* reaction RuCl2(CO)3(g) + 1/3 Al(CH3)3(g) → Ru(s) + 1/3 AlCl3(g) + CH3Cl(g) + 3 CO(g): CCSD(T) with measured sublimation enthalpies ΔH(298 K) of reaction 0.18 eV
* reaction Rh(EtCp)(CO)2(g) + 41/2 O3(g) → Rh(s) + 9 CO2(g) + 41/2 O2(g) + 9/2 H2O(g): ωB97M(2) with measured sublimation enthalpies (remark: the same calculation in ωB97M-V missed its lab check) ΔH(298 K) of reaction -82.64 eV